Computed values

PBE gives the TiMo(010) surface in Cmmm, No. 65 (thickness t = 11.7 Å) a surface energy of 2.2 J/m2.

PBEsol gives the AlCu(10-10) surface in R-3m, No. 166 (thickness t = 5.6 Å) a work function of 4.3 eV.

LDA predicts that the (100) surface of NbAs2 in C2/m (8.1 Å film) has a density of states within about 0.2 eV of the Fermi level of 0.476 states/eV per atom.

non-SCC DFTB+LJ (tight binding) gives a two-dimensional crystal of boron nitride (BN) in Fmm2, No. 42 (3-layer slab) a hole mass (harmonic mean over directions) of 0.652 m_e.

rev-vdW-DF2 gives the PdPtGeSi(100) surface in Pmn2_1, No. 31 (thickness t = 3.6 Å) a density of states within about 0.2 eV of the Fermi level of 0.564 states/eV per atom.

PBEsol gives an aluminum-for-tin substitution in AgSn2 in Fm-3m, No. 225 (1 out of 16) a substitution energy of 0.2 eV.

r2SCAN predicts that a nitrogen-for-sulfur substitution in zirconium carbosulfide MAX phase (12.5% N doping) has a lattice constant a of 3.412 Å, a lattice constant c of 12.04 Å, a mean distance from the doped site to its 6 nearest neighbours of 2.529 Å and a change in volume per atom of -2.189 %.

LDA predicts that the TiGeSi(010) surface in Imm2, No. 44 (thickness t = 5.2 Å) (remark: doubtful: it includes the strain energy of another functional's geometry) has a surface energy of 1.9 J/m2.

HSE06@PBE predicts that the (100) surface of Al3PAs2 in I-4m2 (8.0 Å film) has an electron affinity of 3.9 eV.

PBEsol gives a two-dimensional crystal of Hf2SnO6 an ionization energy of 8.1 eV.

PBEsol gives the (100) surface of InGaAs2 in Pmn21 (4.1 Å film) an ionization energy of 5.4 eV.

r2SCAN predicts that a cadmium-for-aluminum substitution in RuCuAl4 in I422, No. 97 (25% Cd doping) (remark: doubtful: the cells may differ in a second way, such as a distortion that only some of them made, so their differences needn't come from the stated change) has a density of states within about 0.4 eV of the Fermi level of 0.395 states/eV per atom.

r2SCAN gives a magnesium-for-aluminum substitution (site 5 of 5) in InAl5N6 in Cm, No. 8 (1 out of 15) a net spin moment of the cell of 0.997 μB and a largest spin moment on one atom of 0.131 μB.

LDA gives the Cu3Au-type PdCu3(111) surface (thickness t = 4.3 Å) a work function of 5.3 eV.

BLYP predicts that Sc2InN3 in P-3m1, No. 164 has a volume of 13 Å³/atom.

SCAN predicts that the Al3Sb2P(110) surface in Cmc2_1, No. 36 (thickness t = 12.5 Å) has a calculated smallest direct gap of 1.539 eV.